DFT results

OsSrCs₂O₆ (Fm-3m, No. 225) by r2SCAN+D3(BJ) => cell volume per atom 17 Å3/atom
Ga₂Al₂PBi₃ (R3m, No. 160), at the lattice parameters of Ga₂Al₂PSb₃ by r²SCAN => computed Eg 0.0 eV
Ru₂CaGeAs (I4mm, No. 107) by PET-OMat-S (machine-learned potential) => cell volume per atom 18 Å3/atom
AlRu₂Si₂ (P-3m1, No. 164) by r2SCAN+rVV10 => computed Eg 0.0 eV
GaTi₅ (Cmmm, No. 65) by LDA (remark: doubtful: it includes the strain energy of another functional's geometry) => heat of formation -0.2 eV per atom
IrLa₂Te (R-3m, No. 166) by optB88-vdW => average DOS within approximately ±0.2 eV of the Fermi level 0.662 states/eV per atom, mean carrier speed at the Fermi energy 4.130 10⁵ m/s
CuPtPTe₂ (Cmc2₁, No. 36) by PET-OMAD-S (machine-learned potential) => cell volume per atom 21 Å3/atom
BaPtSn3 (I4mm) by r2SCAN+SOC => heat of formation -0.7 eV per atom